Relaxed structures from a DFT study of these cases:
- an O vacancy with added 2 F near the interface of HfO2 on GaN(0001)
- an O vacancy near the interface of HfO2 on GaN(0001)

They can include metastable forms and reference structures, such as a clean host or a free molecule. Learned potentials proposed many of the starting structures, and made any amorphous part.

A periodic cell (F2Ga75H4Hf36N75O72), relaxed in r2SCAN:
264
Lattice="11.4785 0 0 -0.4415 11.47 0 0.3635 -0.1144 23.3649" pbc="T T T"
N 6.715 0.426 0.072
N 8.953 2.609 0.087
N 5.771 3.4 0.083
N 2.566 3.986 0.114
N 10.976 4.726 0.149
N 4.882 6.389 0.114
N 1.828 7.03 0.147
N 10.255 7.875 0.087
N 1.004 10.253 0.106
N 0.577 1.608 0.181
N 6.996 8.644 0.201
N 4.158 9.353 0.192
N 8.005 5.644 0.27
N 9.332 10.936 0.304
N 3.671 0.987 0.372
Ga 4.363 4.583 0.734
Ga 0.549 8.437 0.71
Ga 8.817 9.086 0.698
Ga 8.482 0.852 0.778
Ga 10.735 2.917 0.825
Ga 7.548 3.796 0.782
Ga 1.25 5.262 0.805
Ga 9.832 6.112 0.819
Ga 5.832 10.084 0.833
Ga 2.802 10.604 0.771
Ga 5.395 1.641 0.864
Ga 2.245 2.208 0.905
Ga 6.626 6.868 0.94
Ga 3.554 7.622 0.887
Ga -0.336 11.404 0.965
N 8.457 0.774 2.743
N 4.429 4.59 2.724
N 0.501 8.409 2.704
N 8.87 9.153 2.705
N 5.37 1.556 2.797
N 2.257 2.271 2.835
N 10.666 3.015 2.791
N 7.563 3.828 2.751
N 1.344 5.331 2.762
N 9.765 6.117 2.774
N 6.65 6.872 2.843
N 3.563 7.639 2.812
N 5.81 9.991 2.787
N 2.717 10.681 2.758
N -0.387 11.427 2.866
Ga 6.7 0.287 3.423
Ga 3.599 0.993 3.407
Ga 8.889 2.546 3.406
Ga 5.783 3.349 3.394
Ga 2.679 4.073 3.406
Ga 11.069 4.815 3.409
Ga 8.006 5.605 3.421
Ga 4.872 6.352 3.424
Ga 1.781 7.12 3.397
Ga 10.207 7.914 3.374
Ga 7.12 8.686 3.401
Ga 4.044 9.435 3.407
Ga 0.966 10.157 3.426
Ga 9.299 10.926 3.405
Ga 0.49 1.757 3.462
N 5.781 3.329 5.348
N 10.192 7.914 5.343
N 6.682 0.258 5.365
N 3.58 1.007 5.357
N 0.474 1.774 5.399
N 8.878 2.543 5.368
N 2.677 4.081 5.361
N 11.067 4.835 5.369
N 7.988 5.616 5.37
N 4.883 6.377 5.367
N 1.787 7.133 5.357
N 7.111 8.676 5.358
N 4.025 9.427 5.361
N 0.93 10.182 5.382
N 9.304 10.948 5.363
Ga 11.509 -0.014 6.012
Ga 8.439 0.756 6.017
Ga 5.35 1.526 5.968
Ga 2.248 2.283 5.983
Ga 10.638 3.058 6.029
Ga 7.556 3.825 5.985
Ga 4.445 4.594 5.981
Ga 1.35 5.353 6.005
Ga 9.759 6.133 5.992
Ga 6.652 6.899 5.99
Ga 3.553 7.652 5.995
Ga 0.468 8.403 6.016
Ga 8.868 9.175 6.025
Ga 5.786 9.944 6.003
Ga 2.699 10.694 6.003
N 5.349 1.509 7.906
N 2.236 2.285 7.926
N 7.561 3.827 7.935
N 4.442 4.597 7.92
N 9.749 6.143 7.945
N 6.635 6.916 7.946
N 11.496 0.008 7.97
N 8.43 0.747 7.971
N 10.643 3.067 7.996
N 1.341 5.358 7.967
N 3.539 7.658 7.954
N 0.452 8.409 7.973
N 8.859 9.19 7.987
N 5.769 9.943 7.953
N 2.684 10.698 7.952
Ga 3.578 1.028 8.541
Ga 5.769 3.299 8.492
Ga 2.678 4.064 8.539
Ga 7.974 5.644 8.533
Ga 6.66 0.242 8.607
Ga 0.494 1.776 8.624
Ga 8.871 2.524 8.582
Ga 11.046 4.873 8.621
Ga 4.865 6.385 8.569
Ga 1.781 7.143 8.607
Ga 10.163 7.913 8.646
Ga 7.09 8.698 8.636
Ga 4.015 9.432 8.605
Ga 0.906 10.204 8.571
Ga 9.309 10.961 8.669
N 5.773 3.291 10.406
N 3.589 1.04 10.463
N 8.866 2.514 10.548
N 2.693 4.049 10.472
N 7.947 5.663 10.467
N 4.832 6.387 10.53
N 0.898 10.215 10.508
N 6.66 0.231 10.559
N 0.512 1.786 10.61
N 11.028 4.892 10.607
N 1.753 7.135 10.586
N 10.147 7.923 10.608
N 7.073 8.721 10.593
N 4 9.435 10.567
N 9.318 10.975 10.647
Ga 7.526 3.85 10.918
Ga 4.466 4.555 11.046
Ga 5.347 1.54 11.132
Ga 10.639 3.066 11.136
Ga 1.392 5.288 11.126
Ga 6.62 6.928 11.095
Ga 0.433 8.465 11.133
Ga 2.673 10.743 11.072
Ga 2.324 2.295 11.189
Ga 3.518 7.669 11.2
Ga 11.536 -0.009 11.261
Ga 8.392 0.715 11.258
Ga 9.654 6.157 11.277
Ga 5.733 9.97 11.315
Ga 8.834 9.188 11.363
O 7.49 3.917 12.746
F 0.238 3.553 12.783
O 5.321 1.401 12.937
F 9.961 2.095 12.935
O 4.688 4.256 12.858
O 2.064 5.324 12.907
O 6.347 6.923 12.941
H 8.806 9.26 12.914
O 2.538 11.008 12.867
O 0.61 8.621 13.014
O 0.343 0.054 13.125
O 2.559 2.374 13.082
O 9.259 6.237 13.071
O 3.367 7.847 13.095
O 8.019 0.564 13.198
O 5.606 9.869 13.201
Hf 1.486 7.019 13.902
Hf 0.524 1.901 14.024
Hf 8.064 2.486 14.028
Hf 6.288 5.11 13.968
Hf 3.899 0.865 14.14
Hf 3.218 4.253 14.244
Hf 5.128 8.052 14.162
Hf 1.246 10.201 14.329
O 11.414 5.941 14.731
O 4.653 5.966 14.676
Hf 6.932 10.932 14.807
O 9.237 3.835 14.932
O 6.394 3.345 14.981
Hf 9.398 5.994 14.987
O 6.917 8.825 15.005
O 1.849 0.798 15.11
O 1.472 3.336 15.245
O 3.078 10.442 15.187
O 2.371 5.819 15.424
O 5.571 0.4 15.495
O 10.615 1.704 15.506
O 3.976 2.558 15.509
O 1.519 8.193 15.511
O 7.386 5.934 15.577
O 7.884 1.478 15.816
O -0.103 10.051 15.817
O 8.687 10.589 15.89
O 4.354 8.364 16.112
O 9.698 7.773 16.23
Hf 0.675 4.879 16.351
Hf 10.842 0.096 16.737
Hf 5.961 2.183 16.671
Hf 7.976 8.814 16.678
Hf 4.223 10.415 16.828
Hf 9.378 2.962 16.86
O 9.874 5.099 16.901
Hf 3.093 7.052 16.91
O 6.314 10.208 17.012
Hf 2.508 2.224 17.057
O 4.778 5.685 17.244
Hf 0.04 8.488 17.188
O 7.449 3.506 17.403
O 2.417 4.345 17.413
O 11.409 3.467 17.572
Hf 6.795 5.502 17.578
O 0.594 6.479 17.604
O 3.585 0.503 17.693
O 0.93 1.089 17.653
O 2.057 8.784 17.849
O 6.981 7.518 17.932
O 9.851 1.321 18.111
O 4.458 2.813 18.095
O 10.723 10.086 18.245
O 6.116 0.866 18.322
O 8.241 9.591 18.675
Hf 3.856 4.701 18.817
O 4.491 9.742 18.77
Hf 10.379 5.574 18.855
O 8.395 5.76 18.94
O 3.186 6.694 18.959
Hf 6.411 10.552 19.118
Hf 11.55 2.218 19.218
O 10.315 7.605 19.166
O 2.186 2.686 19.339
O 5.889 4.829 19.313
Hf 4.329 1.136 19.619
O 10.075 3.677 19.626
Hf 2.905 8.857 19.662
Hf 7.986 7.61 19.772
Hf 9.693 10.47 19.962
O 2.413 10.666 20.317
O 8.372 0.148 20.427
O 11.427 0.55 20.381
O 6.478 8.921 20.439
O 5.723 0.02 20.701
O 5.549 2.481 20.703
O 1.426 5.095 20.729
O 1.392 7.822 20.791
O 3.933 4.683 20.981
O 10.104 5.86 21.093
O 4.03 7.863 21.094
O 9.077 8.777 21.065
Hf 6.164 4.392 21.222
O 6.926 6.464 21.214
O 11.255 9.81 21.188
O 2.974 1.441 21.336
O 11.691 2.866 21.285
O 7.935 3.382 21.273
Hf 10.881 7.801 21.294
Hf 2.16 3.318 21.445
Hf 7.097 1.299 21.476
Hf 2.671 6.409 21.482
Hf 1.071 11.348 21.598
Hf 9.992 3.899 21.672
Hf 5.797 8.025 22.053
H 8.269 5.765 22.642
H 3.98 0.974 22.718
H 9.786 10.847 22.656

A periodic cell (F2Ga75H4Hf36N75O72), relaxed in r2SCAN:
264
Lattice="11.4785 0 0 -0.4415 11.47 0 0.3635 -0.1144 23.3649" pbc="T T T"
N 6.721 0.423 0.074
N 8.952 2.608 0.078
N 5.778 3.388 0.078
N 2.565 3.982 0.106
N 10.98 4.728 0.138
N 4.891 6.388 0.116
N 1.835 7.029 0.136
N 10.251 7.876 0.093
N 0.998 10.257 0.103
N 0.573 1.596 0.174
N 7.001 8.64 0.2
N 4.166 9.352 0.207
N 8.01 5.642 0.266
N 9.331 10.932 0.317
N 3.673 0.983 0.368
Ga 4.371 4.576 0.718
Ga 0.556 8.434 0.699
Ga 8.817 9.083 0.716
Ga 8.485 0.852 0.778
Ga 10.734 2.918 0.813
Ga 7.548 3.793 0.778
Ga 1.26 5.266 0.798
Ga 9.837 6.11 0.82
Ga 5.84 10.082 0.839
Ga 2.801 10.6 0.764
Ga 5.398 1.635 0.866
Ga 2.248 2.206 0.894
Ga 6.631 6.864 0.941
Ga 3.556 7.613 0.885
Ga -0.336 11.394 0.979
N 8.469 0.769 2.747
N 4.444 4.58 2.718
N 0.513 8.4 2.702
N 8.882 9.143 2.719
N 5.383 1.547 2.8
N 2.269 2.263 2.829
N 10.679 3.009 2.785
N 7.576 3.821 2.751
N 1.357 5.323 2.761
N 9.777 6.108 2.776
N 6.664 6.863 2.845
N 3.578 7.628 2.814
N 5.826 9.982 2.795
N 2.73 10.672 2.757
N -0.374 11.421 2.877
Ga 6.714 0.279 3.428
Ga 3.612 0.984 3.405
Ga 8.903 2.541 3.408
Ga 5.797 3.341 3.394
Ga 2.697 4.064 3.402
Ga 11.084 4.807 3.411
Ga 8.019 5.595 3.426
Ga 4.887 6.34 3.428
Ga 1.797 7.112 3.396
Ga 10.224 7.903 3.378
Ga 7.132 8.672 3.41
Ga 4.058 9.424 3.404
Ga 0.982 10.146 3.425
Ga 9.309 10.919 3.41
Ga 0.505 1.754 3.462
N 6.705 0.246 5.373
N 3.604 0.996 5.358
N 0.499 1.766 5.403
N 8.9 2.533 5.373
N 5.805 3.317 5.351
N 2.707 4.069 5.361
N 11.09 4.824 5.376
N 8.009 5.6 5.377
N 4.909 6.36 5.376
N 1.813 7.119 5.359
N 10.215 7.897 5.35
N 7.132 8.656 5.368
N 4.048 9.411 5.363
N 0.953 10.166 5.381
N 9.324 10.935 5.368
Ga 11.535 -0.028 6.003
Ga 8.463 0.747 6.023
Ga 5.373 1.518 5.974
Ga 2.277 2.274 5.984
Ga 10.66 3.047 6.034
Ga 7.575 3.811 5.997
Ga 4.474 4.578 5.995
Ga 1.379 5.338 6.004
Ga 9.776 6.116 6.003
Ga 6.677 6.879 6.01
Ga 3.58 7.635 6.001
Ga 0.493 8.387 6.016
Ga 8.891 9.159 6.026
Ga 5.81 9.928 6.004
Ga 2.723 10.681 5.999
N 5.384 1.501 7.915
N 2.279 2.274 7.93
N 7.585 3.806 7.95
N 4.485 4.576 7.94
N 2.717 10.682 7.947
N 11.533 -0.011 7.961
N 8.466 0.737 7.981
N 10.673 3.053 8.009
N 1.384 5.34 7.968
N 9.764 6.118 7.963
N 6.671 6.885 7.974
N 3.576 7.633 7.964
N 0.484 8.386 7.975
N 8.888 9.169 7.987
N 5.804 9.921 7.955
Ga 3.618 1.007 8.544
Ga 5.807 3.281 8.54
Ga 6.689 0.224 8.598
Ga 0.536 1.756 8.604
Ga 8.894 2.519 8.598
Ga 2.723 4.052 8.556
Ga 11.09 4.867 8.612
Ga 7.996 5.602 8.584
Ga 4.9 6.361 8.599
Ga 1.816 7.123 8.613
Ga 10.191 7.893 8.645
Ga 7.123 8.672 8.645
Ga 4.045 9.415 8.6
Ga 0.941 10.184 8.566
Ga 9.348 10.939 8.656
N 6.697 0.209 10.546
N 3.641 1.011 10.467
N 5.816 3.262 10.466
N 2.754 4.036 10.495
N 7.968 5.593 10.537
N 0.937 10.194 10.501
N 0.572 1.767 10.589
N 8.912 2.508 10.576
N 11.091 4.895 10.596
N 4.872 6.36 10.566
N 1.793 7.115 10.595
N 10.179 7.894 10.604
N 7.111 8.688 10.604
N 4.034 9.417 10.555
N 9.37 10.945 10.627
Ga 10.72 3.068 11.056
Ga 7.551 3.788 11.066
Ga 4.519 4.534 11.125
Ga 6.66 6.901 11.146
Ga 0.465 8.445 11.126
Ga 2.709 10.717 11.082
Ga 8.436 0.677 11.208
Ga 5.392 1.5 11.171
Ga 2.381 2.271 11.163
Ga 1.454 5.272 11.161
Ga 3.557 7.659 11.197
Ga 11.581 -0.028 11.256
Ga 9.695 6.132 11.28
Ga 5.765 9.948 11.295
Ga 8.875 9.165 11.362
F 10.215 1.893 12.765
F 0.199 3.624 12.815
O 7.497 3.635 12.946
O 4.818 4.214 12.946
O 2.173 5.319 12.935
H 8.866 9.229 12.912
O 2.552 10.984 12.872
O 5.356 1.303 12.972
O 6.405 6.887 12.988
O 0.622 8.608 13.002
O 0.41 0.041 13.118
O 8.136 0.509 13.133
O 2.582 2.351 13.059
O 9.256 6.206 13.059
O 3.387 7.885 13.082
O 5.609 9.896 13.166
Hf 1.55 7.036 13.897
Hf 0.674 1.924 13.966
Hf 8.625 2.345 14.007
Hf 6.43 5.098 14.075
Hf 3.904 0.836 14.161
Hf 5.12 8.013 14.19
Hf 3.35 4.321 14.334
Hf 1.233 10.188 14.323
O 4.704 6.021 14.625
O 11.46 5.97 14.68
Hf 6.815 10.976 14.685
O 9.098 4.027 14.998
Hf 9.453 6.145 14.993
O 6.837 8.913 14.981
O 1.861 0.827 15.129
O 1.509 3.375 15.237
O 3.051 10.454 15.196
O 10.451 1.811 15.322
O 2.425 5.886 15.438
O 3.991 2.526 15.501
O 1.469 8.255 15.493
O 5.531 0.389 15.556
O 7.708 1.651 15.597
O 7.469 6.246 15.569
O 6.047 4.064 15.754
O -0.14 10.144 15.796
O 8.557 10.686 15.866
O 4.288 8.373 16.113
O 9.711 7.909 16.218
Hf 0.705 4.931 16.326
Hf 10.718 0.159 16.659
Hf 5.942 2.217 16.726
Hf 7.871 8.815 16.658
Hf 9.385 3.133 16.917
O 9.98 5.241 16.865
Hf 4.167 10.389 16.859
Hf 2.985 7.119 16.999
Hf 2.499 2.223 17.054
O 6.24 10.175 17.078
Hf 0.008 8.576 17.177
O 4.667 5.844 17.304
O 2.421 4.355 17.403
Hf 6.694 5.443 17.417
O 0.841 1.171 17.548
O 0.715 6.578 17.522
O 7.545 3.453 17.574
O 11.402 3.566 17.591
O 3.546 0.516 17.72
O 6.907 7.491 17.895
O 2.058 8.9 17.866
O 9.8 1.42 18.025
O 4.417 2.829 18.132
O 10.634 10.191 18.185
O 6.11 0.909 18.357
O 8.198 9.566 18.656
Hf 3.839 4.746 18.81
O 8.425 5.797 18.819
O 4.439 9.805 18.835
Hf 10.402 5.631 18.856
O 3.087 6.731 19.065
O 10.432 7.659 19.118
Hf 6.381 10.558 19.134
Hf 11.522 2.241 19.191
O 2.113 2.682 19.328
O 5.881 4.84 19.254
Hf 4.307 1.135 19.638
O 10.07 3.717 19.614
Hf 7.913 7.581 19.715
Hf 2.859 8.919 19.715
Hf 9.649 10.465 19.944
O 11.392 0.558 20.324
O 2.36 10.725 20.349
O 8.36 0.153 20.414
O 6.441 8.915 20.429
O 5.708 0.036 20.734
O 5.539 2.491 20.704
O 1.373 5.115 20.72
O 1.356 7.885 20.841
O 3.91 4.7 20.961
O 9.04 8.741 21.001
O 10.068 5.895 21.065
O 4.002 7.918 21.13
Hf 6.155 4.397 21.165
O 6.895 6.456 21.18
O 11.18 9.855 21.23
O 2.956 1.485 21.343
O 11.66 2.855 21.285
O 7.932 3.4 21.259
Hf 10.845 7.828 21.299
Hf 2.124 3.341 21.437
Hf 2.643 6.434 21.435
Hf 7.088 1.315 21.481
Hf 1.447 -0.063 21.615
Hf 9.979 3.921 21.658
Hf 5.786 8.027 22.058
H 8.27 5.764 22.639
H 3.986 0.972 22.715
H 9.793 10.824 22.669

A periodic cell (F2Ga75H4Hf36N75O72), relaxed in r2SCAN:
264
Lattice="11.4785 0 0 -0.4415 11.47 0 0.3635 -0.1144 23.3649" pbc="T T T"
N 6.712 0.454 0.07
N 8.961 2.642 0.148
N 5.759 3.461 0.109
N 2.558 4.059 0.104
N 10.246 7.9 0.072
N 0.992 10.286 0.083
N 0.588 1.707 0.216
N 10.977 4.752 0.19
N 4.837 6.446 0.177
N 1.805 7.068 0.233
N 6.976 8.674 0.206
N 4.127 9.389 0.18
N 7.996 5.674 0.287
N 9.333 10.98 0.274
N 3.661 1.042 0.362
Ga 0.519 8.474 0.719
Ga 8.808 9.12 0.654
Ga 8.477 0.884 0.792
Ga 5.393 1.689 0.848
Ga 7.54 3.83 0.807
Ga 4.356 4.634 0.754
Ga 9.823 6.144 0.821
Ga 5.815 10.112 0.824
Ga 2.788 10.655 0.762
Ga 0.109 0.007 0.915
Ga 2.25 2.271 0.927
Ga 10.736 2.966 0.885
Ga 1.228 5.287 0.862
Ga 6.614 6.903 0.95
Ga 3.533 7.682 0.939
N 8.444 0.81 2.749
N 4.414 4.632 2.745
N 0.481 8.454 2.711
N 8.857 9.196 2.683
N 2.702 10.727 2.749
N 0.044 0.003 2.834
N 5.361 1.597 2.789
N 10.652 3.057 2.836
N 7.55 3.867 2.771
N 1.331 5.367 2.804
N 9.752 6.156 2.781
N 5.79 10.031 2.781
N 2.256 2.32 2.853
N 6.638 6.911 2.853
N 3.547 7.689 2.852
Ga 6.685 0.325 3.419
Ga 3.594 1.035 3.407
Ga 8.872 2.582 3.42
Ga 5.769 3.388 3.399
Ga 2.672 4.116 3.434
Ga 11.05 4.859 3.434
Ga 7.994 5.645 3.429
Ga 4.862 6.395 3.435
Ga 1.761 7.166 3.409
Ga 10.186 7.958 3.368
Ga 7.109 8.729 3.389
Ga 4.029 9.486 3.414
Ga 0.947 10.206 3.413
Ga 9.294 10.963 3.387
Ga 0.484 1.791 3.463
N 10.174 7.953 5.338
N 9.29 10.988 5.349
N 6.666 0.299 5.363
N 3.569 1.047 5.359
N 0.462 1.81 5.402
N 8.858 2.582 5.379
N 5.767 3.367 5.354
N 2.665 4.119 5.382
N 11.05 4.875 5.387
N 7.973 5.653 5.379
N 4.87 6.415 5.377
N 1.77 7.172 5.367
N 7.095 8.717 5.351
N 4.01 9.471 5.364
N 0.914 10.223 5.371
Ga 11.492 0.022 6.002
Ga 8.425 0.793 6.011
Ga 5.337 1.569 5.971
Ga 2.234 2.32 5.985
Ga 10.62 3.093 6.027
Ga 7.537 3.864 5.995
Ga 4.436 4.631 5.988
Ga 1.334 5.391 6.011
Ga 9.742 6.174 5.995
Ga 6.64 6.941 5.989
Ga 3.539 7.692 5.988
Ga 0.449 8.445 6.006
Ga 8.853 9.217 6.013
Ga 5.772 9.986 5.997
Ga 2.681 10.734 5.996
N 5.332 1.559 7.912
N 2.217 2.319 7.93
N 7.538 3.867 7.949
N 4.43 4.634 7.926
N 9.733 6.179 7.946
N 6.622 6.953 7.947
N 3.525 7.693 7.944
N 5.753 9.986 7.947
N 2.667 10.733 7.943
N 11.476 0.038 7.959
N 8.414 0.788 7.966
N 10.618 3.1 7.994
N 1.325 5.388 7.971
N 0.435 8.444 7.961
N 8.843 9.228 7.974
Ga 3.563 1.059 8.529
Ga 5.751 3.345 8.519
Ga 2.669 4.1 8.536
Ga 7.961 5.683 8.539
Ga 6.643 0.288 8.595
Ga 0.466 1.806 8.604
Ga 8.848 2.564 8.587
Ga 11.027 4.903 8.613
Ga 4.85 6.423 8.562
Ga 1.767 7.179 8.587
Ga 10.146 7.95 8.634
Ga 7.077 8.738 8.62
Ga 3.998 9.466 8.589
Ga 0.887 10.236 8.557
Ga 9.287 10.997 8.659
N 5.749 3.345 10.448
N 6.638 0.29 10.543
N 3.569 1.063 10.451
N 2.687 4.077 10.474
N 7.942 5.705 10.476
N 4.817 6.423 10.519
N 0.879 10.239 10.491
N 0.477 1.806 10.587
N 8.838 2.559 10.558
N 11.008 4.913 10.597
N 1.742 7.161 10.557
N 10.13 7.956 10.592
N 7.059 8.763 10.574
N 3.986 9.463 10.55
N 9.29 11.012 10.633
Ga 7.51 3.902 10.949
Ga 5.317 1.578 11.135
Ga 2.28 2.308 11.12
Ga 10.62 3.091 11.135
Ga 4.448 4.613 11.079
Ga 1.362 5.323 11.085
Ga 6.606 6.968 11.074
Ga 0.42 8.484 11.111
Ga 2.653 10.763 11.051
Ga 11.512 0.007 11.243
Ga 3.498 7.697 11.185
Ga 8.372 0.756 11.258
Ga 9.655 6.194 11.277
Ga 8.819 9.223 11.348
Ga 5.723 10.024 11.26
F 0.179 3.509 12.81
O 7.487 4.013 12.784
O 2.536 10.986 12.85
O 5.248 1.503 12.939
F 9.918 2.068 12.921
O 1.938 5.288 12.879
O 6.34 6.954 12.908
H 8.795 9.288 12.898
O 2.487 2.359 13.031
O 4.606 4.448 12.951
O 0.61 8.585 12.979
O 0.312 0.032 13.1
O 9.377 6.258 13.092
O 3.354 7.817 13.082
O 5.601 10.004 13.144
O 7.975 0.617 13.186
Hf 1.489 7.011 13.903
Hf 8.05 2.527 14.023
Hf 6.287 5.184 14.035
Hf 0.435 1.844 14.05
Hf 3.025 4.024 14.105
Hf 5.172 8.213 14.073
Hf 3.895 0.797 14.151
Hf 1.238 10.164 14.316
Hf 6.964 10.971 14.82
O 0.003 5.888 14.889
O 4.867 6.305 14.854
O 6.961 8.866 14.928
O 6.395 3.381 15.003
O 9.281 3.813 14.961
Hf 9.446 5.966 15
O 1.857 0.77 15.053
O 3.083 10.415 15.181
O 1.391 3.268 15.292
O 2.512 5.739 15.33
O 5.562 0.392 15.481
O 10.551 1.639 15.497
O 3.938 2.521 15.493
O 7.447 5.949 15.537
O 1.456 8.22 15.455
O 7.857 1.464 15.778
O -0.13 10.075 15.764
O 8.677 10.57 15.903
O 4.444 8.458 16.056
O 9.675 7.74 16.165
Hf 0.882 4.908 16.463
Hf 3.84 6.653 16.587
Hf 7.965 8.741 16.647
Hf 10.789 0.037 16.742
Hf 5.91 2.178 16.662
Hf 4.242 10.413 16.84
Hf 9.333 2.906 16.87
O 6.34 10.16 16.986
Hf 2.528 2.149 17.104
O 9.286 5.075 17.118
O 5.108 5.216 17.13
Hf 0.101 8.463 17.112
O 2.549 4.316 17.411
O 7.418 3.274 17.522
O 0.857 1.16 17.587
O 11.253 3.652 17.58
Hf 7.157 5.332 17.645
O 3.511 0.435 17.724
O 0.323 6.413 17.662
O 7.071 7.394 17.923
O 1.833 8.898 17.956
O 9.826 1.303 18.109
O 6.037 0.739 18.244
O 4.439 2.714 18.165
O 10.67 10.036 18.19
O 3.457 6.656 18.612
O 8.229 9.524 18.669
O 4.503 9.634 18.722
Hf 3.976 4.64 18.883
Hf 10.301 5.479 18.889
Hf 6.416 10.479 19.094
Hf 11.503 2.191 19.215
O 2.08 2.674 19.309
O 5.971 4.793 19.333
O 8.333 5.665 19.304
O 10.157 7.531 19.265
Hf 2.916 8.653 19.542
Hf 4.365 1.026 19.637
O 10.018 3.582 19.672
Hf 7.976 7.601 19.824
Hf 9.71 10.398 19.938
O 8.396 0.096 20.386
O 11.457 0.501 20.35
O 6.451 8.89 20.443
O 2.562 10.49 20.355
O 5.766 -0.058 20.678
O 5.582 2.401 20.712
O 1.601 5.013 20.7
O 1.456 7.64 20.789
O 4.05 4.619 21.008
O 4.052 7.658 21.043
O 11.357 9.703 21.031
O 10.262 5.758 21.137
O 9.086 8.787 21.129
Hf 6.212 4.357 21.238
O 2.969 1.368 21.254
O 11.67 2.836 21.293
O 7.949 3.284 21.314
O 6.895 6.455 21.324
Hf 10.909 7.729 21.261
Hf 7.133 1.241 21.448
Hf 2.128 3.235 21.459
Hf 1.152 11.196 21.489
Hf 9.987 3.839 21.713
Hf 2.729 6.308 21.657
Hf 5.756 8.018 22.068
H 9.746 10.93 22.625
H 3.962 1.02 22.709
H 8.244 5.789 22.66
